{"formula": "conversion of adsorbed 1,3-cyclohexadiene into cyclo[CH₂CHCHCHCHCH]* and H* on Mo(110) precovered with 1.7 C₆H₆/nm²", "case": "1.75 nm² cell, chd: 1,3-cyclohexadiene", "xc": "optB88-vdW//rev-vdW-DF2", "remark": "the same calculation in rev-vdW-DF2 missed its lab check on clean surfaces' barriers", "energy barrier for the surface reaction from the adsorbed initial state [eV]": 0.19}
{"formula": "splitting of RhCl(PF₃)₂* into RhCl(PF₃)* and PF₃* on the (111) face of rhodium with preadsorbed oxygen at 10.2 × 10¹⁴ cm⁻²", "case": "1.57 nm² cell", "xc": "RPBE//rev-vdW-DF2", "remark": "the barrier may be too high, as the path starts above the reactants' lowest state", "energy barrier for the surface reaction from the adsorbed initial state [eV]": 1.56, "energy of the activated complex relative to the reactant in the gas phase [eV]": 1.44, "transition-state destabilization relative to the clean surface, both energies referenced to the gas (positive = less stable) [eV]": 2.85}
{"formula": "HCHO* dissociating to CH₂* + O* on Ru(0001) at 1.9 chd/nm²", "case": "1.59 nm² cell, chd: 1,3-cyclohexadiene", "xc": "RPBE//rev-vdW-DF2", "energy barrier for the surface reaction from the adsorbed initial state [eV]": 0.95, "reverse activation energy relative to the separately adsorbed products [eV]": 1.86}
{"formula": "reaction Ir(CH2CHCHCH)(Cp)* → Ir(Cp)* + CH2CHCHCH* on Ir(100)", "xc": "rev-vdW-DF2", "remark": "this method missed its lab check", "energy barrier for the surface reaction from the adsorbed initial state [eV]": 0.38}